Computed values

| Compound | Space group | Case | Method | Volume [Å³/atom] |
|---|---|---|---|---|
| tetragonal strontium hafnate | - | - | SevenNet-l3i5 (machine-learned potential) | 13.9 |
| CuAu-ordered Ga2PAs | - | - | GFN1-xTB (tight binding) | 23.2 |
| trigonal Cd3Zn5S8 | P3m1, trigonal | - | PBEsol | 21.2 |
| černýite (copper cadmium tin sulfide) | - | under biaxial strain of +1.2% in the (001) plane | PBE+D3 | 21.5 |